DFT results

orthorhombic K2PtS2 [Cmc21, orthorhombic]; r2SCAN-L; E_f: -1.07 eV per atom
rhombohedral PtSe [R3m, rhombohedral]; rSCAN (remark: doubtful: it includes the strain energy of another functional's geometry); E_f: -0.17 eV per atom